We ran DFT-r2SCAN on Cl at the Σ11 (113)[1-10] symmetric tilt grain boundary in fcc Cu (substituting for Cu, 4.72 solute atoms per nm²) and found that its minimum Cl-Cu distance is 2.35 angstrom, its q_Bader(Cl solute) is -0.61 e and its grain boundary expansion relative to the clean boundary, measured along the boundary normal is 0.26 angstrom.